Computed values

Q: What does DD-PBE0 on HSE06 geometries give for an oxygen interstitial (O_i) in periclase (magnesium oxide) (charge -1, spin 1/2, about D3d symmetry, nucleus: O with 3 Mg at 1.85 Å and 1 O at 1.88 Å, part of the defect and with the most spin, mean of 2 alike) (remark: this charge is never the stable one)?
A: The ¹⁷O A_iso is -143 MHz, the ¹⁷O anisotropic HFCC A_aniso (A∥ = A_iso + 2A_aniso) is -80.2 MHz, the ¹⁷O nuclear quadrupole coupling e²Qq/h is -7.20 MHz and the atomic spin population (Voronoi partitioning) is 0.474 electrons.